r2SCAN run on Pd4Zn3Al in I4/mmm finished: elastic constant (C11) = 252 GPa, elastic constant (C12) = 73.1 GPa, elastic constant (C13) = 164 GPa, elastic constant (C33) = 159 GPa, elastic constant (C44) = 82.7 GPa, elastic constant (C66) = -0.7 GPa